Calculated properties

At the r²SCAN+SOC level, electrons in RbClO4 (Pnma) shows a Seebeck coefficient at 300 K and a carrier concentration of 1e+18 cm⁻³ of -421 uV/K, a Seebeck coefficient at 300 K and a carrier concentration of 1e+19 cm⁻³ of -229 uV/K and a Seebeck coefficient at 300 K and a carrier concentration of 1e+20 cm⁻³ of -77 uV/K.
According to HSE06+SOC, negative charge carriers (e⁻) in orthorhombic PtK2Te2 (Immm) has a Seebeck coefficient at 300 K and a carrier concentration of 1e+18 cm⁻³ of -575 uV/K, a Seebeck coefficient at 300 K and a carrier concentration of 1e+19 cm⁻³ of -377 uV/K, a Seebeck coefficient at 300 K and a carrier concentration of 1e+20 cm⁻³ of -183 uV/K and a Seebeck coefficient at 300 K and a carrier concentration of 1e+21 cm⁻³ of -34 uV/K.